## La$_4$As$_3$N (Pm$\bar{3}$m, #221)
MACE-MPA-0 (machine-learned potential) results
remark: doubtful: the cell and its end members may not have kept one structure
mixing energy relative to LaN and LaAs in the Fm$\bar{3}$m structure: 241.6 meV atom⁻¹